| Compound | Symmetry | measured | Functional | Formation enthalpy [eV/atom] |
|---|---|---|---|---|
| RuPt | #129 | - | DFT-r2SCAN | -0.04 |
| TiSn4Ge3O12 | #2 | - | DFT-r2SCAN | -1.88 |
| SrC2 | #12 | SrC2 (I4/mmm): formation enthalpy -18 kcal/mol (298 K) | DFT-r2SCAN | -0.14 |
| ilmenite-type MnGeO3 | #148 | - | DFT-HSE06 | -1.84 |
| Sc2S3 | #2 | Sc2S3 (Fddd): formation enthalpy -1171.5 kJ/mol (298 K) | DFT-r2SCAN | -2.16 |
| Co16Al14SiB | #38 | - | DFT-r2SCAN | -0.47 |
| Al2N | #160 | - | DFT-r2SCAN | -0.99 |
| Be2SiC2 | #115 | - | r2SCAN+rVV10 | -0.07 |